First-principles data

According to r²SCAN+rVV10, C11H12O5N2 (P1) has a nearest-neighbour bond length d(H–N) of 1.02 angstrom, a nearest-neighbour bond length d(C–H) of 1.08 angstrom, a nearest-neighbour bond length d(C–O) of 1.21 angstrom, a nearest-neighbour bond length d(O–N) of 1.22 angstrom and a shortest C–C distance of 1.38 angstrom.
According to DFT (r2SCAN), La21Mn8C12Bi7 (Fm-3m) has a perceptual lightness L* of 69, a CIELAB a* of -2, a b* (CIELAB color) of 0.00 and a C*ab of 2.